Simulation summary

formula, space group, case, theory, remark, result
TaPd, "P4/nmm, No. 129", dilute Ba solute, r²SCAN, it replaces Ta; with a chemical potential of -0.13 eV for the replaced atom, heat of solution from its element 3.89 eV
Sr2SnS4, Ama2, "Sn on Sr's site, site 4b at 0.25 0.19 0.46, in the growth that favours it most", r²SCAN+rVV10 with HSE06 band edges, further charges may be stable, formation energy with Fermi level at valence band top (charge +2) -1.34 eV; formation energy with Fermi level at valence band top (charge +1) -0.49 eV; formation energy with Fermi level at valence band top (charge 0) 0.41 eV
CaZrGeO₅, "P1̄, No. 2", substitutional lithium impurity at the calcium site, r²SCAN with HSE06 band edges, further charges may be stable, transition level above valence band (0/-1) 1.46 eV; transition level below conduction band (0/-1) 4.21 eV
RuAsP, "Pmn2₁, No. 31", "substitutional sulfur impurity at the phosphorus site, defect formation energy minimized over growth conditions", r²SCAN with HSE06 band edges, further charges may be stable, formation energy with Fermi level at valence band top (charge +1) -0.33 eV
ZnSi₀.₇₅Ge₀.₂₅As₂, "I4̄2d, No. 122", random alloy, r²SCAN, -, volume 21.7 Å³ per atom
(0 1 0) columbite-type NiV₂O₆ surface, -, "outermost layer 2 O, subsurface 4 O", r²SCAN+U, -, outer atoms move out from slab middle (O) 0.74 Å
BaGe₄O₉, "P321, No. 150", "missing oxygen atom, Wyckoff position 6g (0.25, 0.51, 0.33)", r²SCAN with HSE06 band edges, further charges may be stable, transition level above valence band (+2/0) 2.83 eV; transition level below conduction band (+2/0) 2.37 eV
AlSiAsS, "P3m1, No. 156", -, r²SCAN+rVV10, -, layer thickness between outermost nuclei 4.52 Å; layer strain when freed -0.1 %; layer spacing in the crystal 7.88 Å; shortest contact between layers 3.98 Å
(2 1 1) filled skutterudite LaRu₄P₁₂ surface, -, "outermost layer P, subsurface LaRu₂", r²SCAN, -, work function 3.97 eV
(0 0 1) Ag₂RuF₈ surface, "C2/m, No. 12", "outermost layer AgF₂, subsurface 2 F", r²SCAN, -, surface energy 0.20 J/m²
Li₂GeO₃, "Cmc2₁, No. 36", "missing oxygen atom, Wyckoff position 8b at (0.15, 0.18, 0.4)", DD-RSH-CAM, further charges may be stable, transition level above valence band (+2/0) 4.06 eV; transition level below conduction band (+2/0) 4.03 eV
(1 1 1̄) Au₂Sb₃Xe₂F₁₉ surface, "P1̄, No. 2", "outermost layer F, subsurface F and F, from the bulk band edges", r²SCAN+rVV10, -, ionization potential 8.34 eV